- In₅P₂As₃ in R3m, no. 160: SevenNet-l3i5 (machine-learned potential) energy of formation -0.23 eV/atom